Ag₃Cu₄Rh in P2/m, +1.6% (001) biaxial strain
functional: GGA-PBEsol
density of states within about 0.2 eV of the Fermi level: 0.492 states/eV per atom
energy relative to the unstrained cell: 5.860 meV/atom
mean in-plane stress, positive in tension: 4.013 GPa

Au₂GaMg₂ in Immm
functional: GGA-PBEsol
density of states within about 0.2 eV of the Fermi level: 0.281 states/eV per atom

FePt₂Zn in P4/mmm
functional: GGA-PBEsol
density of states within about 0.2 eV of the Fermi level: 0.475 states/eV per atom
mean Fermi velocity: 5.596 10⁵ m/s
spin polarisation near the Fermi level: -38.54 %
largest spin moment on one atom: 2.960 μB
orbital moment of the most magnetic element: 0.066 μB

Ag₂S₃ in R3̄m, P = 5 GPa
functional: HISS
density of states within about 0.2 eV of the Fermi level: 0.278 states/eV per atom

Ag₂Br₆Mo in R3̄
functional: r2SCAN+rVV10
density of states within about 0.2 eV of the Fermi level: 0.555 states/eV per atom
spin polarisation near the Fermi level: 96.25 %
largest spin moment on one atom: 2.076 μB

Ba₃C in Cmme, lattice fixed to that of Ba₃O
functional: GGA-PBEsol
density of states within about 0.2 eV of the Fermi level: 1.120 states/eV per atom

Ti6Y2N in P-3m1, at 3 GPa
functional: GGA-PBEsol
density of states within about 0.2 eV of the Fermi level: 1.104 states/eV per atom

Co₄CuPt₅ in P4/mmm, +2% (001) biaxial strain
functional: HSE
density of states within about 0.2 eV of the Fermi level: 0.365 states/eV per atom
spin polarisation near the Fermi level: -38.68 %
largest spin moment on one atom: 2.394 μB

L12 TiCo3 in Pm-3m, +3% biaxial strain in the (110) plane, other dimensions held
functional: MVS
remark: doubtful
density of states within about 0.2 eV of the Fermi level: 0.981 states/eV per atom
mean Fermi velocity: 2.401 10⁵ m/s
spin polarisation near the Fermi level: -92.47 %
largest spin moment on one atom: 1.355 μB

perovskite O₃SrV
functional: GGA-PBEsol
density of states within about 0.2 eV of the Fermi level: 0.322 states/eV per atom

O₂SeTm₂ in P3̄m1, lattice fixed to that of Tm₂O₂S
functional: r²SCAN
density of states within about 0.2 eV of the Fermi level: 0.515 states/eV per atom
spin polarisation near the Fermi level: -97.59 %
largest spin moment on one atom: 1.879 μB

W2CoPtNi2 in P4mm
functional: vdW-DF-cx
density of states within about 0.2 eV of the Fermi level: 1.110 states/eV per atom
spin polarisation near the Fermi level: -32.41 %
largest spin moment on one atom: 1.141 μB

BaNiCu2 in R3m, +1% biaxial strain in the (0001) plane
functional: HSE
density of states within about 0.2 eV of the Fermi level: 0.375 states/eV per atom
mean Fermi velocity: 7.078 10⁵ m/s

Cr4CoNiB4 in Pmmm, +1% biaxial strain in the (100) plane
functional: r²SCAN
density of states within about 0.2 eV of the Fermi level: 0.649 states/eV per atom
energy relative to the unstrained cell: 2.533 meV/atom
mean in-plane stress, positive in tension: 4.621 GPa

Ru3Si in Fm-3m
functional: HSE
density of states within about 0.2 eV of the Fermi level: 0.418 states/eV per atom
spin polarisation near the Fermi level: 78.10 %
largest spin moment on one atom: 2.176 μB

CoNiAl2 in Fm-3m
functional: GGA-PBEsol
density of states within about 0.2 eV of the Fermi level: 0.722 states/eV per atom
spin polarisation near the Fermi level: -10.24 %
largest spin moment on one atom: 0.244 μB